Simulation summary

With r2SCAN+rVV10, we obtain for Pd2Cu2Zn3Sn [R-3m] a total magnetic moment per atom of 0.0 Bohr magnetons per atom. Calculations on Sr2MgMoN4 [P3_121] with PBEsol yield a total magnetic moment per atom of 0.0 Bohr magnetons per atom. Calculations on Mo3B2 [P4/mbm] with r2SCAN yield a total magnetic moment per atom of 0.0 Bohr magnetons per atom. Calculations on YTi2Ga4 [I4/mmm] with r2SCAN+rVV10 yield a total magnetic moment per atom of 0.0 Bohr magnetons per atom. Calculations on CaBe3O4 [P-62c] with r2SCAN yield a total magnetic moment per atom of 0.0 Bohr magnetons per atom. Calculations on LiScO2 [I4_1/amd] with r2SCAN yield a total magnetic moment per atom of 0.0 Bohr magnetons per atom. Calculations on D022-TiGa3 with r2SCAN yield a total magnetic moment per atom of 0.0 Bohr magnetons per atom. Calculations on cubic perovskite CsCaF3 [Pm-3m] with r2SCAN yield a total magnetic moment per atom of 0.0 Bohr magnetons per atom. With r2SCAN, we obtain for CaAsN [Pnma] a total magnetic moment per atom of 0.0 Bohr magnetons per atom. With HSE06, we obtain for NaBeP [P63/mmc] a total magnetic moment per atom of 0.0 Bohr magnetons per atom. Calculations on Pt2Si [Fm-3m] with r2SCAN+rVV10 yield a total magnetic moment per atom of 0.0 Bohr magnetons per atom. Calculations on ZrFeAl5 [P4/mmm] with r2SCAN yield a total magnetic moment per atom of 0.0 Bohr magnetons per atom. With r2SCAN, we obtain for CsMoO2(AsO4) [Fddd] a total magnetic moment per atom of 0.0 Bohr magnetons per atom. Calculations on Mg2Sb [F-43m] with r2SCAN yield a total magnetic moment per atom of 0.0 Bohr magnetons per atom. With HSE06, we obtain for AgScS2 [Fd-3m] a total magnetic moment per atom of 0.0 Bohr magnetons per atom. Calculations on Cs2LiYF6 [Fm-3m] with r2SCAN yield a total magnetic moment per atom of 0.0 Bohr magnetons per atom. Calculations on Zr2Pb2AsS2 [P-3m1] with r2SCAN+rVV10 yield a total magnetic moment per atom of 0.0 Bohr magnetons per atom. With r2SCAN+rVV10, we obtain for Ca2BeI4Br2 [Cm] a total magnetic moment per atom of 0.0 Bohr magnetons per atom. Calculations on LaYO3 [R3c] with PBE yield a total magnetic moment per atom of 0.0 Bohr magnetons per atom. Calculations on BaCuSi2As3 [P21/m] with r2SCAN+rVV10 yield a total magnetic moment per atom of 0.0 Bohr magnetons per atom. With r2SCAN+rVV10, we obtain for CaBiBr2 [R-3m] a total magnetic moment per atom of 0.0 Bohr magnetons per atom. Calculations on Tl2TiS3 [P2_1/m] with r2SCAN yield a total magnetic moment per atom of 0.0 Bohr magnetons per atom. With r2SCAN, we obtain for BaUO2F4 [I-4] a total magnetic moment per atom of 0.0 Bohr magnetons per atom. With r2SCAN, we obtain for KTbTl4Pb2 [P4/mmm] (remark: 4f moments left out) a total magnetic moment per atom of 0.0 Bohr magnetons per atom. With r2SCAN, we obtain for CoAlSi [F-43m] a total magnetic moment per atom of 0.0 Bohr magnetons per atom. Calculations on WNi4P16 [C2/c] with r2SCAN yield a total magnetic moment per atom of 0.0 Bohr magnetons per atom. With LDA, we obtain for Sc2ZrO5 [P-1] a total magnetic moment per atom of 0.0 Bohr magnetons per atom. Calculations on LuNi2In [Fm-3m] with r2SCAN yield a total magnetic moment per atom of 0.0 Bohr magnetons per atom. Calculations on Ca2Mo3N7 [P-42_1m] with r2SCAN (remark: the magnetic order is undecided) yield a total magnetic moment per atom of 0.1 Bohr magnetons per atom. With r2SCAN, we obtain for Ir2BeSi [Fm-3m] a total magnetic moment per atom of 0.0 Bohr magnetons per atom. With r2SCAN+rVV10, we obtain for K2PdS2 [Immm] a total magnetic moment per atom of 0.0 Bohr magnetons per atom. With r2SCAN, we obtain for CuTi4N3 [P6_3/mmc] a total magnetic moment per atom of 0.0 Bohr magnetons per atom.